DFT results

transition-state theory on r²SCAN+rVV10 run on bare W(110) surface, reaction [C5H14NSi]* + TaCl5 → Cl* + [C5H14NSi]TaCl4* at a full inhibitor layer of (dimethylamino)trimethylsilane (bound by SiMe3(NMe2) → SiC5H14N* + ½ H2; 2.0 per nm²), 1.48 nm² cell, gas at 10 Pa (remark: not checked against measurements; an unconfirmed saddle; its electronic state is in doubt; with estimated vibrations) finished: log10 of the prefactor of the reaction from the adsorbed state in s⁻¹ at 400 °C = 13.2, log10[k(400 °C)/s⁻¹] for the adsorbed precursor state reacting = 7.5
transition-state theory on r²SCAN+rVV10 run on bare Ru(0001) surface, reaction Hf(MeCp)2Me(OMe) → Hf(MeCp)2(OMe)* + Me* (Hf(MeCp)2Me(OMe) = methoxo(methyl)bis(methylcyclopentadienyl)hafnium) at a full inhibitor layer of butanethiol (bound by BuSH → C4H9S* + ½ H2; 5.7 per nm²), less one molecule per cell,, 1.57 nm² cell, gas at 10 Pa (remark: not checked against measurements; from a constrained structure, not a true saddle; with estimated vibrations) finished: log10 of the prefactor of the reaction from the adsorbed state in s⁻¹ at 250 °C = 10.4, log10[k(250 °C)/s⁻¹] for the adsorbed precursor state reacting = -11.9
transition-state theory on r²SCAN+rVV10 run on β-Si3N4(0001) with surface group densities of 6.0 nm⁻² (OH) and 6.0 nm⁻² (NH), reaction O-H* + Ru(EtCp)(dmpd) → O-Ru(dmpd)* + EtCpH (Ru(EtCp)(dmpd) = (2,4-dimethylpentadienyl)(ethylcyclopentadienyl)ruthenium), 1.50 nm² cell, gas at 10 Pa (remark: this method missed its lab check on sticking probabilities; the slab has a lower form; with estimated vibrations) finished: log10 of the prefactor of the reaction from the adsorbed state in s⁻¹ at 250 °C = 12.6, log10[k(250 °C)/s⁻¹] for the adsorbed precursor state reacting = -3.8
transition-state theory on r²SCAN+rVV10 run on amorphous HfO2 with 6.7 OH per nm², reaction O-[C4H12NSi]* + HfI4 → O-HfI3* + [C4H12NSi]I at a full inhibitor layer of bis(dimethylamino)dimethylsilane (bound by SiMe2(NMe2)2 + H* → SiC4H12N* + C2H7N; 1.7 per nm²), 1.19 nm² cell, gas at 10 Pa (remark: not checked against measurements; an unconfirmed saddle; one patch of a glass that a learned potential made; with estimated vibrations) finished: log10 of the prefactor of the reaction from the adsorbed state in s⁻¹ at 250 °C = 11.4, log10[k(250 °C)/s⁻¹] for the adsorbed precursor state reacting = -6.5
transition-state theory on r²SCAN+rVV10 run on bare Cu(111) surface, reaction Si2Cl6 → Si(SiCl3)Cl2* + Cl* at a full inhibitor layer of butanethiol (bound by BuSH → C4H9S* + ½ H2; 6.1 per nm²), less one molecule per cell,, 1.48 nm² cell, gas at 10 Pa (remark: not checked against measurements; with estimated vibrations) finished: log10 of the prefactor of the reaction from the adsorbed state in s⁻¹ at 400 °C = 13.0, log10[k(400 °C)/s⁻¹] for the adsorbed precursor state reacting = 1.8
transition-state theory on r²SCAN+rVV10 run on amorphous SiO2 with 4.1 OH per nm², reaction MoF6 → MoF5* + F* at a full inhibitor layer of bis(dimethylamino)dimethylsilane (bound by SiMe2(NMe2)2 + H* → SiC4H12N* + C2H7N; 2.1 per nm²), 1.45 nm² cell, gas at 10 Pa (remark: not checked against measurements; one patch of a glass that a learned potential made; the slab has a lower form; with estimated vibrations) finished: log10 of the prefactor of the reaction from the adsorbed state in s⁻¹ at 400 °C = 10.9, log10[k(400 °C)/s⁻¹] for the adsorbed precursor state reacting = -1.2
transition-state theory on r²SCAN+rVV10 run on bare TiN(100) surface, reaction [C4H12NSi]* + Mo(NtBu)2(NMe2)2 → NMe2* + [C4H12NSi]Mo(NtBu)2(NMe2)* (Mo(NtBu)2(NMe2)2 = bis(tert-butylimido)bis(dimethylamido)molybdenum) at a full inhibitor layer of bis(dimethylamino)dimethylsilane (bound by SiMe2(NMe2)2 → SiC4H12N* + C2H6N*; 1.1 per nm²), 1.78 nm² cell, gas at 10 Pa (remark: not checked against measurements; its electronic state is in doubt; with estimated vibrations) finished: log10 of the prefactor of the reaction from the adsorbed state in s⁻¹ at 250 °C = 8.6, log10[k(250 °C)/s⁻¹] for the adsorbed precursor state reacting = -17.9
transition-state theory on r²SCAN+rVV10 run on clean (001) surface of C54-type TiSi2, reaction Ru(tmm)(CO)3 → Ru(tmm)(CO)2* + CO* (Ru(tmm)(CO)3 = tricarbonyl(trimethylenemethane)ruthenium) at a full inhibitor layer of acetic acid (bound by AcOH → C2H3O2* + H*; 3.2 per nm²), less one molecule per cell,, 1.57 nm² cell, gas at 10 Pa (remark: not checked against measurements; a spectator ligand has slipped on or left its metal; from a constrained structure, not a true saddle; the slab has a lower form; with estimated vibrations) finished: log10 of the prefactor of the reaction from the adsorbed state in s⁻¹ at 250 °C = 13.1, log10[k(250 °C)/s⁻¹] for the adsorbed precursor state reacting = 7.5
transition-state theory on r²SCAN+rVV10 run on hydroxylated monoclinic ZrO2(-111), with 4.5 bridging OH per nm², reaction [C4H9O]* + Ru(tmm)(CO)3 → [C4H9O]Ru(tmm)(CO)2* + CO (Ru(tmm)(CO)3 = tricarbonyl(trimethylenemethane)ruthenium) at a full inhibitor layer of butanal (bound by butanal + H* → C4H9O*; 3.0 per nm²), less one molecule per cell,, 1.33 nm² cell, gas at 10 Pa (remark: not checked against measurements; an unconfirmed saddle; with estimated vibrations) finished: log10 of the prefactor of the reaction from the adsorbed state in s⁻¹ at 250 °C = 13.1, log10[k(250 °C)/s⁻¹] for the adsorbed precursor state reacting = -6.5
transition-state theory on r²SCAN+rVV10 run on a-TiO2 with an OH site density of 4.1 sites/nm², reaction [C4H9O3P]H* + Ru(EtCp)2 → [C4H9O3P]Ru(EtCp)* + EtCpH (Ru(EtCp)2 = bis(ethylcyclopentadienyl)ruthenium) at a full inhibitor layer of butylphosphonic acid (bound by BuPO3H2 + OH* → PC4H10O3* + H2O; 3.4 per nm²), less one molecule per cell,, 1.46 nm² cell, gas at 10 Pa (remark: not checked against measurements; from a constrained structure, not a true saddle; one patch of a glass that a learned potential made; the reference layer relaxed to a lower form; with estimated vibrations) finished: log10 of the prefactor of the reaction from the adsorbed state in s⁻¹ at 250 °C = 12.7
transition-state theory on r²SCAN+rVV10 run on (2×1) oxygen-covered Mo(110) surface (½ ML in threefold sites), reaction aniline → C6H6N* + H* (by C-H scission, with the H going to the surface's O), 1.12 nm² cell, gas at 10 Pa (remark: this method missed its lab check on sticking probabilities; with estimated vibrations) finished: log10 of the prefactor of the reaction from the adsorbed state in s⁻¹ at 250 °C = 12.7, log10[k(250 °C)/s⁻¹] for the adsorbed precursor state reacting = 3.3
transition-state theory on r²SCAN+rVV10 run on a-Al2O3 with an OH site density of 7.2 sites/nm², reaction [C2H5S]* + MoCl5 → Cl* + [C2H5S]MoCl4 at a full inhibitor layer of ethanethiol (bound by EtSH + OH* → C2H5S* + H2O; 4.5 per nm²), less one molecule per cell,, 1.11 nm² cell, gas at 10 Pa (remark: not checked against measurements; from a constrained structure, not a true saddle; one patch of a glass that a learned potential made; the slab has a lower form; with estimated vibrations) finished: log10 of the prefactor of the reaction from the adsorbed state in s⁻¹ at 400 °C = 13.2, log10[k(400 °C)/s⁻¹] for the adsorbed precursor state reacting = 6.4
transition-state theory on r²SCAN+rVV10 run on amorphous WO3 with 4.1 OH/nm² (model of the native oxide on W), reaction Hf(OiPr)4 → Hf(OiPr)3* + OiPr* (Hf(OiPr)4 = tetraisopropoxohafnium), 1.46 nm² cell, gas at 10 Pa (remark: this method missed its lab check on sticking probabilities; one patch of a glass that a learned potential made; with estimated vibrations) finished: log10 of the prefactor of the reaction from the adsorbed state in s⁻¹ at 250 °C = 13.1, log10[k(250 °C)/s⁻¹] for the adsorbed precursor state reacting = 3.5
transition-state theory on r²SCAN+rVV10 run on Si(100)-(2×1), with one Cl on each dimer atom, reaction BuSH → SBu* + H* (by S-H scission, opening one of the surface's Si-Si bonds; BuSH = butanethiol), 1.18 nm² cell, gas at 10 Pa (remark: this method missed its lab check on sticking probabilities; with estimated vibrations) finished: log10 of the prefactor of the reaction from the adsorbed state in s⁻¹ at 250 °C = 10.8, log10[k(250 °C)/s⁻¹] for the adsorbed precursor state reacting = -3.3
transition-state theory on r²SCAN+rVV10 run on a-Ta2O5 with an OH site density of 4.7 sites/nm², reaction O-H* + Ru(tmm)(CO)3 → O-Ru(CO)3(tmm·H)* (Ru(tmm)(CO)3 = tricarbonyl(trimethylenemethane)ruthenium) at a full inhibitor layer of bis(dimethylamino)dimethylsilane (bound by SiMe2(NMe2)2 + H* → SiC4H12N* + C2H7N; 3.1 per nm²), 1.27 nm² cell, gas at 10 Pa (remark: not checked against measurements; an upper limit; from a constrained structure, not a true saddle; one patch of a glass that a learned potential made; the slab has a lower form; the true top may be higher; with estimated vibrations) finished: log10 of the prefactor of the reaction from the adsorbed state in s⁻¹ at 250 °C = 12.9, log10[k(250 °C)/s⁻¹] for the adsorbed precursor state reacting = -10.9
transition-state theory on r²SCAN+rVV10 run on Cu2O(100) with 5.6 bridging OH per nm² (a model of copper's native oxide), reaction WCl5 → WCl4* + Cl* (with one of the surface's O pulled off it and onto the W, so that the unit has no bond to the surface), 1.43 nm² cell, gas at 10 Pa (remark: this method missed its lab check on sticking probabilities; a lower path may exist; a lower, reacted state exists; an electron probably moves on adsorption; includes a rearrangement of the surface) finished: log10 of the prefactor of the reaction from the adsorbed state in s⁻¹ at 250 °C = 12.7, log10[k(250 °C)/s⁻¹] for the adsorbed precursor state reacting = 8.6